{"compound": "BaBe2Si2O7", "space_group": "Pnma", "method": "DFT (r2SCAN)", "elastic stiffness C44 [GPa]": 53.9, "elastic stiffness C55 [GPa]": 69.1, "elastic stiffness C66 [GPa]": 67.8}
{"compound": "IrGaAl4", "space_group": "I41/amd", "method": "DFT (r2SCAN)", "elastic stiffness C11 [GPa]": 149, "elastic stiffness C12 [GPa]": 74.6, "elastic stiffness C13 [GPa]": 81.4, "elastic stiffness C33 [GPa]": 169, "elastic stiffness C44 [GPa]": 62.2, "elastic stiffness C66 [GPa]": 66.6}
{"compound": "tetragonal La2Pd3PtGe4", "space_group": "P-4m2", "method": "DFT (r2SCAN)", "elastic stiffness C11 [GPa]": 181, "elastic stiffness C12 [GPa]": 64.4, "elastic stiffness C13 [GPa]": 109, "elastic stiffness C33 [GPa]": 164, "elastic stiffness C44 [GPa]": 49.1, "elastic stiffness C66 [GPa]": 20.7}
{"compound": "MgAu2Zn6", "space_group": "C2/m", "method": "DFT (r2SCAN)", "elastic stiffness C46 [GPa]": 24.4}
{"compound": "monoclinic C16H12CuN8", "space_group": "C2/c", "method": "r2SCAN+rVV10", "elastic stiffness C44 [GPa]": 3.8, "elastic stiffness C55 [GPa]": 6.9, "elastic stiffness C66 [GPa]": 3.8, "elastic stiffness C15 [GPa]": 3.8, "elastic stiffness C25 [GPa]": 2.1, "elastic stiffness C35 [GPa]": 2.3}
{"compound": "orthorhombic Bi2W2O9", "space_group": "Pbcn", "method": "DFT (r2SCAN)", "elastic stiffness C11 [GPa]": 140, "elastic stiffness C12 [GPa]": 56.4, "elastic stiffness C13 [GPa]": 26.0, "elastic stiffness C22 [GPa]": 151, "elastic stiffness C23 [GPa]": 18.4, "elastic stiffness C33 [GPa]": 129}
{"compound": "rhombohedral Sr3Mg7Zn2", "space_group": "R-3m", "method": "DFT (r2SCAN)", "elastic stiffness C11 [GPa]": 51.9, "elastic stiffness C12 [GPa]": 17.9, "elastic stiffness C13 [GPa]": 21.1, "elastic stiffness C33 [GPa]": 60.5, "elastic stiffness C44 [GPa]": 22.7, "elastic stiffness C14 [GPa]": 2.3}
{"compound": "rhombohedral CaBi2O3(TeO3)", "space_group": "R3", "method": "DFT (r2SCAN)", "elastic stiffness C15 [GPa]": 14.0}
{"compound": "Co5Pt4", "space_group": "I4/mmm", "method": "DFT (r2SCAN)", "elastic stiffness C11 [GPa]": 389, "elastic stiffness C12 [GPa]": 125, "elastic stiffness C13 [GPa]": 184, "elastic stiffness C33 [GPa]": 303, "elastic stiffness C44 [GPa]": 115, "elastic stiffness C66 [GPa]": 28.6}
{"compound": "monoclinic PdSiTe3", "space_group": "C2/m", "method": "r2SCAN+rVV10", "elastic stiffness C46 [GPa]": 3.5}
{"compound": "rhombohedral Sr6CdZr(BO3)6", "space_group": "R-3", "method": "DFT (r2SCAN)", "elastic stiffness C15 [GPa]": 11.0}
{"compound": "NbFePt4", "space_group": "C2/m", "method": "DFT (r2SCAN)", "elastic stiffness C46 [GPa]": -33.9}
{"compound": "hexagonal TiCoIn", "space_group": "P-62m", "method": "DFT (r2SCAN)", "elastic stiffness C11 [GPa]": 183, "elastic stiffness C12 [GPa]": 147, "elastic stiffness C13 [GPa]": 84.4, "elastic stiffness C33 [GPa]": 189, "elastic stiffness C44 [GPa]": 72.3}
{"compound": "tetragonal LuNi2Ge2", "space_group": "I4/mmm", "method": "DFT (r2SCAN)", "elastic stiffness C11 [GPa]": 210, "elastic stiffness C12 [GPa]": 74.9, "elastic stiffness C13 [GPa]": 109, "elastic stiffness C33 [GPa]": 213, "elastic stiffness C44 [GPa]": 54.9, "elastic stiffness C66 [GPa]": 36.6}
{"compound": "orthorhombic Zr4CoN2", "space_group": "Cmcm", "method": "DFT (r2SCAN)", "elastic stiffness C11 [GPa]": 343, "elastic stiffness C12 [GPa]": 111, "elastic stiffness C13 [GPa]": 94.5, "elastic stiffness C22 [GPa]": 307, "elastic stiffness C23 [GPa]": 108, "elastic stiffness C33 [GPa]": 324}
{"compound": "monoclinic GeSi", "space_group": "P2_1", "method": "DFT (r2SCAN)", "elastic stiffness C44 [GPa]": 75.8, "elastic stiffness C55 [GPa]": 75.8, "elastic stiffness C66 [GPa]": 75.8, "elastic stiffness C15 [GPa]": -0.2, "elastic stiffness C25 [GPa]": -0.1, "elastic stiffness C35 [GPa]": -0.2}
{"compound": "CoIr3Ga4", "space_group": "I4/mmm", "method": "DFT (r2SCAN)", "elastic stiffness C11 [GPa]": 313, "elastic stiffness C12 [GPa]": 161, "elastic stiffness C13 [GPa]": 198, "elastic stiffness C33 [GPa]": 258, "elastic stiffness C44 [GPa]": 84.7, "elastic stiffness C66 [GPa]": 88.3}
{"compound": "orthorhombic TiV2Si6", "space_group": "C222", "method": "DFT (r2SCAN)", "elastic stiffness C44 [GPa]": 132, "elastic stiffness C55 [GPa]": 126, "elastic stiffness C66 [GPa]": 156}
{"compound": "tetragonal TaPd6Ga", "space_group": "P4/mmm", "method": "DFT (r2SCAN)", "elastic stiffness C11 [GPa]": 287, "elastic stiffness C12 [GPa]": 155, "elastic stiffness C13 [GPa]": 153, "elastic stiffness C33 [GPa]": 271, "elastic stiffness C44 [GPa]": 99.6, "elastic stiffness C66 [GPa]": 111}
{"compound": "orthorhombic AuScTe2", "space_group": "Amm2", "method": "r2SCAN+rVV10", "elastic stiffness C11 [GPa]": 146, "elastic stiffness C12 [GPa]": 79.7, "elastic stiffness C13 [GPa]": 30.4, "elastic stiffness C22 [GPa]": 158, "elastic stiffness C23 [GPa]": 32.4, "elastic stiffness C33 [GPa]": 77.1}
{"compound": "rhombohedral La2PtSe", "space_group": "R-3m", "method": "r2SCAN+rVV10", "elastic stiffness C11 [GPa]": 108, "elastic stiffness C12 [GPa]": 46.3, "elastic stiffness C13 [GPa]": 53.4, "elastic stiffness C33 [GPa]": 125, "elastic stiffness C44 [GPa]": 20.2, "elastic stiffness C14 [GPa]": 4.0}
{"compound": "orthorhombic Ba5Ag6", "space_group": "Cmmm", "method": "DFT (r2SCAN)", "elastic stiffness C11 [GPa]": 43.1, "elastic stiffness C12 [GPa]": 19.0, "elastic stiffness C13 [GPa]": 19.3, "elastic stiffness C22 [GPa]": 30.7, "elastic stiffness C23 [GPa]": 16.4, "elastic stiffness C33 [GPa]": 37.6}
{"compound": "monoclinic Sr2Ag2Al3", "space_group": "C2/m", "method": "DFT (r2SCAN)", "elastic stiffness C46 [GPa]": 1.4}
{"compound": "monoclinic Sr2SnGeN", "space_group": "P2_1/m", "method": "r2SCAN+rVV10", "elastic stiffness C11 [GPa]": 118, "elastic stiffness C12 [GPa]": 20.3, "elastic stiffness C13 [GPa]": 26.2, "elastic stiffness C22 [GPa]": 114, "elastic stiffness C23 [GPa]": 25.5, "elastic stiffness C33 [GPa]": 76.0}
{"compound": "monoclinic Cs3TiBr6", "space_group": "C2/c", "method": "r2SCAN+U+rVV10", "elastic stiffness C46 [GPa]": -0.9}
{"compound": "monoclinic BaCaPdO3", "space_group": "C2/m", "method": "DFT (r2SCAN)", "elastic stiffness C44 [GPa]": 32.4, "elastic stiffness C55 [GPa]": 46.5, "elastic stiffness C66 [GPa]": 58.9, "elastic stiffness C15 [GPa]": 24.6, "elastic stiffness C25 [GPa]": 2.1, "elastic stiffness C35 [GPa]": 0.7}
{"compound": "monoclinic InTi5Se2S6", "space_group": "C2/m", "method": "DFT (r2SCAN)", "elastic stiffness C11 [GPa]": 117, "elastic stiffness C12 [GPa]": 22.1, "elastic stiffness C13 [GPa]": 42.1, "elastic stiffness C22 [GPa]": 137, "elastic stiffness C23 [GPa]": 41.2, "elastic stiffness C33 [GPa]": 110}
{"compound": "Ti4AlC2", "space_group": "Cmcm", "method": "DFT (r2SCAN)", "elastic stiffness C44 [GPa]": 88.0, "elastic stiffness C55 [GPa]": 144, "elastic stiffness C66 [GPa]": 164}
{"compound": "monoclinic La4In", "space_group": "P2_1/c", "method": "DFT (r2SCAN)", "elastic stiffness C44 [GPa]": 6.4, "elastic stiffness C55 [GPa]": 15.7, "elastic stiffness C66 [GPa]": 16.8, "elastic stiffness C15 [GPa]": 3.1, "elastic stiffness C25 [GPa]": -1.9, "elastic stiffness C35 [GPa]": -4.2}
{"compound": "monoclinic Bi3Te2Se2", "space_group": "C2/m", "method": "r2SCAN+rVV10", "elastic stiffness C46 [GPa]": -1.4}
{"compound": "monoclinic Na2CrH2F8", "space_group": "C2/m", "method": "r2SCAN+U", "elastic stiffness C44 [GPa]": 17.4, "elastic stiffness C55 [GPa]": 25.3, "elastic stiffness C66 [GPa]": 19.1, "elastic stiffness C15 [GPa]": -3.9, "elastic stiffness C25 [GPa]": -3.9, "elastic stiffness C35 [GPa]": -0.1}
{"compound": "monoclinic Ca3RuC4", "space_group": "C2/m", "method": "DFT (r2SCAN)", "elastic stiffness C44 [GPa]": 37.2, "elastic stiffness C55 [GPa]": 53.9, "elastic stiffness C66 [GPa]": 19.0, "elastic stiffness C15 [GPa]": -47.7, "elastic stiffness C25 [GPa]": 9.7, "elastic stiffness C35 [GPa]": 17.7}